Formula, Space group, Functional, Bulk modulus [GPa]
rhombohedral Na₂TaNbO₆, No. 146, LDA, 146